{"formula": "Si(nPr)Cl3 adsorbed on TiN(111), with a full layer of O in the places of the next N", "case": "coverage 1.08 per nm², intact", "xc": "r²SCAN+rVV10", "remark": "an idealized termination", "shortest nonbonded distance from adsorbate Cl to surface Ti [Å]": 4.09}